Computed values

a mean-field microkinetic model on optB88-vdW//rev-vdW-DF2 (worse than guessing on published processes) gives thermal ALD of MoSi2 on Mo/Si-terminated tetragonal MoSi2(110) from Mo(N(CH3)2)4, then SiH4, then H2 (doses: 10 Pa for 2 s then 100 Pa for 10 s then 100 Pa for 10 s, with 5 s purges) (remark: this model missed its lab check; growth from the precursor alone may be false; the model has no sink for the precursor's carbon, so any that stays limits growth; unlimited, CVD-like growth from an endless supply of gas, with solid C favoured; the amount may depend on the film's assumed reach; the precursor alone deposits more if its residues can form a compound) a net Mo atom uptake per ALD cycle at 400 °C of 40 atoms/nm² and a net Si atom uptake per ALD cycle at 400 °C of 81 atoms/nm².